When an ordered alloy with C on 1 of 8 Ga sites in gallium monoarsenide (GaAs) (space group F-43m, no. 216) (cell formula Ga7CAs8, SG F-43m, charge 0, tensile axis [111], other σ_ij = 0) is calculated with DFT (r2SCAN) (remark: run without spin, though a magnetic state lies lower at the highest stress), the dilatation at 1% applied strain in tension is 0.6 %, the dilatation at 2.5% applied strain in tension is 1.4 %, the dilatation at 5% applied strain in tension is 2.8 %, the dilatation at 6.2% applied strain in tension is 3.6 %, the dilatation at 7.5% applied strain in tension is 4.3 % and the dilatation at 10% applied strain in tension is 6.1 %.

We ran DFT (r2SCAN) on CoSi2 (space group Fm-3m) (fluorite-type structure, under a constant hydrostatic pressure of 4 GPa, in shear on (001) along [110], other stresses relaxed, stress and strain counted from the hydrostatic state) and found that its volume strain ε_V under 1.4% applied shear strain is 0.0 %, its volume strain ε_V under 3.5% applied shear strain is 0.0 %, its volume strain ε_V under 7% applied shear strain is 0.1 % and its volume strain ε_V under 10.5% applied shear strain is 0.2 %.

We ran DFT (r2SCAN) on cubic indium monophosphide (InP) (space group F-43m, no. 216) (under isotropic tensile stress) and found that its relative volume change at 0.8% mean linear strain is 2.4 %, its relative volume change at 2% mean linear strain is 6.1 %, its relative volume change at 4% mean linear strain is 12.5 %, its relative volume change at 6% mean linear strain is 19.1 %, its relative volume change at 8% mean linear strain is 26.0 % and its relative volume change at 10% mean linear strain is 33.1 %.

We ran DFT (r2SCAN) on an ordered alloy with Ge on 1 of 8 Si sites in elemental silicon (Si) (space group Fd-3m, no. 227) (electrically neutral P-43m cell of Si7Ge, shear loading along [11-2] on (111), fully relaxed apart from the imposed shear) and found that its volume strain ε_V under 21% applied shear strain is -1.4 %, its volume strain ε_V under 24.5% applied shear strain is -2.0 %, its volume strain ε_V under 28% applied shear strain is -2.7 %, its volume strain ε_V under 31.5% applied shear strain is -3.5 %, its volume strain ε_V under 35% applied shear strain is -4.4 % and its volume strain ε_V under 38.5% applied shear strain is -5.3 %.